DFT results

Crystal	Case	Method	Remark	log10(k∞,max/s⁻¹) at 400 °C
gas-phase reaction Ni(vtms)(CO)3 → Ni(CO)3 + SiMe3(vinyl)	vtms: vinyltrimethylsilane	a collision-limit estimate on ωB97M-V//PBE0-D3(BJ)	not checked against measurements; unsure, as CCSD(T) disagrees; at the collision or kT/h limit	13.1